Calculated properties

With PBEsol, we obtain for ordered Ta$_{0.75}$Nb$_{0.25}$Al$_3$ in Im$\bar{3}$m a heat of formation of -0.18 eV/atom.

Calculations on scandium aluminum nitride (Sc$_6$AlN$_7$) in I4/mmm with N12 (remark: doubtful: it includes the strain energy of another functional's geometry) yield a heat of formation of -1.60 eV/atom.

Calculations on intermetallic TiNi$_3$ in Pmmn with r²SCAN+rVV10 yield a heat of formation of -0.41 eV/atom. Measurements on TiNi3 (P63/mmc) find a formation enthalpy of -140.3 kJ/mol.

Calculations on intermetallic NbCu$_3$ in Pm$\bar{3}$m with LDA (remark: doubtful: it includes the strain energy of another functional's geometry) yield a heat of formation of 0.38 eV/atom.

Calculations on NaLaIn2Cl6 in No. 146 with PBEsol yield a heat of formation of -1.63 eV/atom.

Calculations on AgZnInTe3 in Cm with r²SCAN yield a heat of formation of -0.43 eV/atom.

With AM05, we obtain for Ir2Rh4Al3Ga3 in Pmmm (remark: doubtful: it includes the strain energy of another functional's geometry) a heat of formation of -0.83 eV/atom.

Calculations on Pt$_4$GeTe$_5$ in R$\bar{3}$m with PET-OMat-S (machine-learned potential) yield a heat of formation of -0.16 eV/atom.

With HSE06, we obtain for MgHg$_5$S$_3$Te$_3$ in P3m1 (remark: doubtful: it includes the strain energy of another functional's geometry) a heat of formation of -0.35 eV/atom.

With PBEsol, we obtain for K$_2$SnSeTe in P2$_1$/m a heat of formation of -0.82 eV/atom.

With r²SCAN, we obtain for Ba3CoTa2O9 in P-3m1 a heat of formation of -3.06 eV/atom.

With PBEsol, we obtain for ordered In$_{0.25}$Ga$_{0.75}$P$_{0.25}$Sb$_{0.75}$ in Amm2 a heat of formation of -0.13 eV/atom.

Calculations on intermetallic Zr$_4$RuAu in P4/mmm with mBEEF (remark: doubtful: it includes the strain energy of another functional's geometry) yield a heat of formation of -0.51 eV/atom.

Calculations on Ge3Cl4Br2 in P-3m1 with r²SCAN+rVV10 yield a heat of formation of -0.82 eV/atom.

With r²SCAN, we obtain for intermetallic TiOsPb in Cmcm (remark: doubtful: it includes the strain energy of another functional's geometry) a heat of formation of 0.24 eV/atom.

With PBEsol, we obtain for intermetallic Hf$_2$NbSn in Cmcm a heat of formation of -0.30 eV/atom.